DFT results

According to rev-vdW-DF2, the reaction Ru(dmbd)* + O* → Ru(CH3C(CH)C(CH2)CH3)* + OH* on Ru(0001) (dmbd: 2,3-dimethylbutadiene) has a C-H distance in the transition state (breaking bond) of 1.53 Å, a H-O distance in the transition state (forming bond) of 1.14 Å, a magnitude of the transition state's imaginary frequency (rigid slab) of 896 cm-1, a net Bader charge on the adsorbate in the transition state of -0.52 e and a zero-point correction to the forward barrier of -0.16 eV.
According to rev-vdW-DF2, CH2(a) → CH(a) + H(a) on the Ir(211) facet has a C-H distance in the transition state (breaking bond) of 1.22 Å, a magnitude of the transition state's imaginary frequency (rigid slab) of 172 cm-1, a net Bader charge on the adsorbate in the transition state of -0.27 e and a zero-point correction to the forward barrier of -0.09 eV.
According to rev-vdW-DF2, CHCHCHCC(a) → CCHCHCC(a) + H(a) on the Mo(111) facet has a C-H distance in the transition state (breaking bond) of 1.63 Å, a magnitude of the transition state's imaginary frequency (rigid slab) of 1072 cm-1, a net Bader charge on the adsorbate in the transition state of -2.45 e and a zero-point correction to the forward barrier of -0.19 eV.
At the rev-vdW-DF2 level, cyclo[C(CH2CH3)CH2CH2CH2CH2]* → cyclo[C(CH2CH3)CH2CH2CH2CH]* + H* on Co(0001) shows a C-H distance in the transition state (breaking bond) of 1.44 Å, a magnitude of the transition state's imaginary frequency (rigid slab) of 734 cm-1, a net Bader charge on the adsorbate in the transition state of -0.30 e and a zero-point correction to the forward barrier of -0.16 eV.
According to rev-vdW-DF2, the reaction CHCHCHCHC* → CCHCHCHC* + H* on Ni/Si-terminated NiSi(010) (axes b < a < c) has a C-H distance in the transition state (breaking bond) of 1.80 Å, a magnitude of the transition state's imaginary frequency (rigid slab) of 895 cm-1, a net Bader charge on the adsorbate in the transition state of -2.79 e and a zero-point correction to the forward barrier of -0.18 eV.
According to rev-vdW-DF2, CH3NC(CH3)NC(a) → CH2NC(CH3)NC(a) + H(a) on the Rh(111) facet has a C-H distance in the transition state (breaking bond) of 1.51 Å, a magnitude of the transition state's imaginary frequency (rigid slab) of 896 cm-1, a net Bader charge on the adsorbate in the transition state of -0.42 e and a zero-point correction to the forward barrier of -0.15 eV.
According to rev-vdW-DF2, CH2C(a) → CHC(a) + H(a) on the Cu(111) facet has a C-H distance in the transition state (breaking bond) of 1.50 Å, a magnitude of the transition state's imaginary frequency (rigid slab) of 1061 cm-1, a net Bader charge on the adsorbate in the transition state of -0.67 e and a zero-point correction to the forward barrier of -0.17 eV.
According to rev-vdW-DF2, the reaction CH2NH* → CHNH* + H* on W(110) has a C-H distance in the transition state (breaking bond) of 1.63 Å, a magnitude of the transition state's imaginary frequency (rigid slab) of 845 cm-1, a net Bader charge on the adsorbate in the transition state of -1.08 e and a zero-point correction to the forward barrier of -0.11 eV.
According to rev-vdW-DF2, CHCHCHC(a) → CCHCHC(a) + H(a) on the Ni(111) facet has a C-H distance in the transition state (breaking bond) of 1.60 Å, a magnitude of the transition state's imaginary frequency (rigid slab) of 881 cm-1, a net Bader charge on the adsorbate in the transition state of -0.87 e and a zero-point correction to the forward barrier of -0.13 eV.
At the rev-vdW-DF2 level, CH2N* dissociation to HCN* + H* on the Al3Sc(111) surface exposing both Al and Sc shows a C-H distance in the transition state (breaking bond) of 1.59 Å, a magnitude of the transition state's imaginary frequency (rigid slab) of 767 cm-1, a net Bader charge on the adsorbate in the transition state of -2.13 e and a zero-point correction to the forward barrier of -0.15 eV.
At the rev-vdW-DF2 level, the reaction CH3CH(CH2)CH3* → CH3C(CH2)CH3* + H* on Al/Rh-terminated RhAl(110) shows a C-H distance in the transition state (breaking bond) of 1.39 Å, a magnitude of the transition state's imaginary frequency (rigid slab) of 391 cm-1, a net Bader charge on the adsorbate in the transition state of -0.12 e and a zero-point correction to the forward barrier of -0.12 eV.
At the rev-vdW-DF2 level, splitting of chemisorbed CH2CH into adsorbed CH2C and a hydrogen adatom on Al-terminated θ-CuAl2(001) shows a C-H distance in the transition state (breaking bond) of 1.71 Å, a magnitude of the transition state's imaginary frequency (rigid slab) of 864 cm-1, a net Bader charge on the adsorbate in the transition state of -2.26 e and a zero-point correction to the forward barrier of -0.17 eV.